| crystal | space group | system | theory | remark | result |
|---|---|---|---|---|---|
| gold dialuminide | #225 | Cl trapped at a vacancy of Au, Cl neighboring 8 Al, incl. Au vacancy formation, μ_Cl from Cl2(g), μ_Au from pure Au | r2SCAN | not checked against measurements; it has a very soft mode at the vacancy, so its vibrations are rough | solution energy (with zero-point energy) 2.42 eV |
| interstitial Cd in a-SiCN:H with 39 at.% H | - | q = +1 e, Fermi level in mid-gap, arithmetic mean over the global-minimum sites of the cells | r2SCAN+rVV10 on r2SCAN geometries | not checked against measurements; the glass is a bond-switching model; the glass settled further in some cells | solution energy (against bulk Cd) 2.17 eV; solution energy (against a free Cd atom) 0.84 eV |
| palladium | #225 | H trapped at a vacancy, H neighboring 3 Pd, incl. vacancy formation, μ_H from H2(g) | r2SCAN | not checked against measurements; run without spin, though r2SCAN would give the crystal moments | solution energy (without zero-point energy) 0.86 eV; solution energy (with zero-point energy) 0.89 eV |
| hydrogenated amorphous silicon carbon nitride (SiCN:H) with 21 at.% H (model composition Si46N32C26H28) | - | one CH4 molecule, min.-energy site, 1 cell, d(center–nearest atom) = 2.19 Å in pristine glass, min. contact d(H···H) = 2.01 Å | r2SCAN on r2SCAN+rVV10 geometries | not checked against measurements; the glass is a bond-switching model; for the intact gas, which may also react with the glass | solution energy (from the free gas, negative if bound) -0.07 eV |
| extra Cu atom in OSG (SiCOH) in which one quarter of the bridges are CH2 | - | q = -1 e, Fermi level in mid-gap, arithmetic mean over the global-minimum sites of the cells | HSE06 on r2SCAN geometries | not checked against measurements; the glass is a bond-switching model | solution energy (against a free Cu atom) 0.26 eV |
| titanium(III) nitride | #225 | W atom occupying a Ti lattice site, element-rich limits at μ_i = μ_i(pure element) or where a vacancy formation energy reaches zero, other compounds neglected | r2SCAN | not checked against measurements | solution energy (Ti-rich, W from bulk W) 2.90 eV; solution energy (N-rich, W from bulk W) 0.68 eV |
| Si-rich a-SiN:H (13% H) containing one added Mg atom | - | q = +1 e, Fermi level in mid-gap, arithmetic mean over the global-minimum sites of the cells | PBEsol on r2SCAN geometries | not checked against measurements; the glass is a bond-switching model; charge or spin leaves the guest in some cells; the glass settled further in some cells; the guest binds to a flaw of the glass in some cells | solution energy (against bulk Mg) 1.22 eV; solution energy (against a free Mg atom) -0.50 eV |
| a-SiO2 with a low mass density | - | one Ar atom, most stable site in a single supercell, center 3.37 Å from the nearest unperturbed host atom, shortest guest–host distance d(Ar–O) = 3.38 Å | r2SCAN on r2SCAN+rVV10 geometries | not checked against measurements; the glass is a bond-switching model | solution energy (from the free gas, negative if bound) -0.07 eV |
| iridium(IV) oxide | #136 | Al atom occupying an O lattice site, element-rich limits at μ_i = μ_i(pure element) or where a vacancy formation energy reaches zero, other compounds neglected | RPBE on r2SCAN geometries | not checked against measurements | solution energy (Ir-rich, Al from bulk Al) 0.88 eV; solution energy (O-rich, Al from bulk Al) 1.79 eV |
| OSG (SiCOH) with one methyl group per three Si atoms (modeled as Si30C10O55H30) | - | one He atom, most stable site in a single supercell, center 2.87 Å from the nearest unperturbed host atom, shortest guest–host distance d(He–H) = 2.88 Å | PBE0-D3(BJ) on r2SCAN+rVV10 geometries | not checked against measurements; the glass is a bond-switching model | solution energy (from the free gas, negative if bound) -0.05 eV |
| niobium subnitride | #162 | Cu atom occupying a N lattice site, most stable of the symmetry-inequivalent sites | PBEsol on r2SCAN geometries | not checked against measurements | solution energy (against bulk Cu and N2) 6.38 eV |
| amorphous Y2O3 | - | one H2O molecule, at one cell's lowest site, centred 2.21 Å from the nearest atom of the undisturbed glass, closest contact H to O 1.43 Å | r2SCAN+rVV10 | not checked against measurements; a learned potential made the glass; for the intact gas, which may also react with the glass | solution energy (from the free gas, negative if bound) -1.14 eV; zero-point correction to the solution energy 0.07 eV |
| TaC | Fm-3m | O trapped at a vacancy of Ta, O next to 5 Ta, host C displaced off the lattice sites, including the vacancy's formation, O taken from O2 gas, removed Ta referred to the pure element | PBEsol on rescaled r2SCAN geometries | not checked against measurements | solution energy (without zero-point energy) 2.69 eV; solution energy (with zero-point energy from r2SCAN) 2.70 eV |
| elemental rhodium | #225 | N trapped at a vacancy, N neighboring 5 Rh, incl. vacancy formation, μ_N from N2(g) | PBEsol on rescaled r2SCAN geometries | not checked against measurements | solution energy (without zero-point energy) 2.71 eV; solution energy (with zero-point energy from r2SCAN) 2.73 eV |
| dipalladium silicide | #189 | interstitial N atom, preferred site, N with 2 Si nearest neighbors, NH3 as N source and H2 as by-product | RPBE on rescaled r2SCAN geometries | not checked against measurements | solution energy (without zero-point energy) 3.05 eV; solution energy (with zero-point energy from r2SCAN) 2.61 eV |
| tantalum heminitride | #162 | Ru atom occupying a N lattice site, energetically preferred inequivalent site, rich-limit μ set by the bulk elements or by vacancies forming spontaneously, secondary compounds excluded | optB86b-vdW on r2SCAN geometries | not checked against measurements | solution energy (Ta-rich, Ru from bulk Ru) 4.33 eV; solution energy (N-rich, Ru from bulk Ru) 7.43 eV |